Calculated properties

[DFT-r2SCAN] Nd2NiO4 (P42/ncm), (113) surface: surface energy = 1.24 J/m²
[r²SCAN+rVV10] KNdZnTe3 (Cmcm) (remark: 4f levels left out): calculated band gap = 1.57 eV
[DFT-r2SCAN] Ni2Ru (Immm), (012)-oriented surface: surface energy = 2.45 J/m²
[DFT-r2SCAN] langbeinite-type Cs2Ca2Be3F12: density = 3.31 g/cm³, energy above competing phases = -1 meV/atom, cohesive energy = 5.13 eV/atom